Calculated properties

compound	space group	system	experiment	theory	remark	electron affinity [eV]
diamond cubic tin(001) surface	-	9.8 Å slab, dangling bonds saturated with H	-	PBEsol	-	4.2
CdI2-type tin diselenide	-	free-standing 2D crystal, number of layers: 2	SnSe2 (P-3m1): electron affinity 5.18 eV (n-type)	LDA	-	5.5
HfSn₄S₁₀ (hafnium tin sulfide)	No. 12	free-standing 2D crystal, 1-layer slab	-	r2SCAN+rVV10	doubtful: the k-mesh, or the interpolation on it, may be too coarse	5.6
ordered Sn₀.₅Ge₀.₅O₂(100) surface	No. 65	12.9 Å thick film	-	PBEsol	-	7.2
SrCaSi (strontium calcium silicide)	No. 62	(010) surface, 9.8 Å thick film	-	HSE06@PBE	-	2.3
gallium phosphide(110) surface	-	13.6 Å thick film	electron affinity 3.45 eV (single crystal, (110) face, cleaved surface, approximate preliminary value, photoemission)	rSCAN	-	4.4
ordered Sn₀.₅Ge₀.₅S(010) surface	No. 8	3.9 Å thick film	-	PBEsol	-	3.7
ordered AlSe₀.₅S₀.₅	-	Bi substitutional on S in a sheet, 1/8 substitution	-	r²SCAN	doubtful	5.0
InAlPAs(112̄0) surface	No. 156	4.1 Å thick film	-	rev-vdW-DF2	-	3.8
ordered PbSe₀.₂₅S₀.₇₅	-	free-standing 2D crystal	-	HSE06	doubtful	4.5
KHgSb (potassium mercury antimonide)	No. 194	(112̄0) surface, 4.8 Å thick film	-	PBEsol	-	2.6
2H-tungsten ditelluride	-	free-standing 2D crystal, 1-layer slab	-	optB88-vdW	-	3.6